Simulation summary

Ba2SrCa in F-43m, Zr substituting for Ca, 1 in 8 by r2SCAN+SOC -> electronic density of states near the Fermi level (within about 0.4 eV) 1.415 states/eV per atom
CdGe<sub>2</sub>O<sub>5</sub> in P-1 by HSE12 -> calculated maximum gap around the Fermi energy 4.150 eV, calculated E<sub>LUMO</sub> − E<sub>HOMO</sub> 4.150 eV
FeCo<sub>2</sub> in R3m, Al-for-Co substitution (Al<sub>Co</sub>) (16-fold site), 1-in-16 replacement by DFT-HSE06 -> electronic density of states near the Fermi level (within about 0.4 eV) 0.329 states/eV per atom, spin polarization P close to the Fermi level -32.98 %, total spin magnetic moment of the cell 51.83 μB, maximum site-projected spin moment 3.266 μB
Mg<sub>3</sub>Y<sub>3</sub>AuCu<sub>2</sub> in P31m, neutral Au-on-Cu antisite (Au<sub>Cu</sub>), pure-element reservoirs, 27-atom supercell by DFT (LDA) (remark: doubtful: it includes the strain energy of another functional's geometry) -> E<sub>form</sub> -1.8 eV
CoC<sub>14</sub>N<sub>2</sub>H<sub>18</sub>O<sub>5</sub> in Pm, P-for-O substitution (P<sub>O</sub>) (site 1 of 5), 1-in-5 replacement by DSH (remark: doubtful) -> calculated maximum gap around the Fermi energy 2.929 eV
SrLaAuGe(110) surface in F-43m, 7.9 Å thick film by HISS+SOC -> calculated band gap 0.0 eV
BaIn<sub>3</sub>Bi(100) surface in I4mm, 9.8 Å thick film by DFT (LDA) -> calculated band gap 0.0 eV
GaAlP2 in R-3m, (11-20) surface, 9.6 Å film by DFT-r2SCAN -> conduction band minimum below the vacuum level 4.2 eV
BaSnBi2 in Cmcm, (110) surface, 9.0 Å film by DFT-HSE06 -> electronic density of states near the Fermi level (within about 0.2 eV) 0.516 states/eV per atom
β-SbO<sub>2</sub>(001) surface in C2/c, 9.1 Å thick film by GAM -> surface energy γ 0.9 J/m^2
antiperovskite Sr<sub>3</sub>SnO, Lu-for-Sr substitution (Lu<sub>Sr</sub>), with 8.33% lutetium by BEEF-vdW -> calculated E<sub>LUMO</sub> − E<sub>HOMO</sub> 0.000 eV
EuIrAl<sub>4</sub>Si<sub>2</sub> in P4/mmm, Rh-for-Ir substitution (Rh<sub>Ir</sub>), 1-in-4 replacement by v2-sregTM -> electronic density of states near the Fermi level (within about 0.4 eV) 0.564 states/eV per atom, spin polarization P close to the Fermi level 56.71 %, total spin magnetic moment of the cell 27.21 μB, maximum site-projected spin moment 6.448 μB
In<sub>6</sub>PSb<sub>5</sub>(100) surface in C2, 13.6 Å thick film by DFT-HSE06 -> ionization potential 4.9 eV
Na<sub>3</sub>CrO<sub>4</sub>(100) surface in I-42m, 10.0 Å thick film by DFT-HSE06 (remark: doubtful) -> conduction band minimum below the vacuum level 3.7 eV
Heusler MnFe<sub>2</sub>Si, Sn-for-Mn substitution (Sn<sub>Mn</sub>), 1-in-8 replacement by DFT-PBEsol -> electronic density of states near the Fermi level (within about 0.4 eV) 0.747 states/eV per atom, spin polarization P close to the Fermi level 79.19 %, total spin magnetic moment of the cell 21 μB, maximum site-projected spin moment 2.543 μB
Zr<sub>2</sub>TaSe<sub>6</sub> in C2/m, 2D sheet, N = 2 layers by DFT-r2SCAN -> work function 5.1 eV